Calculated properties

## O vacancy in the interfacial region of orthorhombic HfO2(100) on amorphous SiO2, site in the amorphous SiO2 film, 5.9 Å off interface 2, CN = 2 (Si)
HSE results
remark: one site in one model; a metastable level; this method missed its lab check; includes rebonding
vertical transition level εv(+1 → 0) above the orthorhombic HfO2 valence band maximum: 3.00 eV
lattice relaxation energy following the vertical +1 → 0 transition: 2.29 eV
offset ΔQ of the potential energy minima in the configuration coordinate diagram, +1/0: 2.6 amu^½ Å